Sr2AgCuO4 (space group #12) by r²SCAN+U -> calculated band gap 0.52 eV
Sr4Ti3Nb2O15 (space group R-3m) by DD-r²SCANH with spin-orbit coupling -> calculated band gap 3.54 eV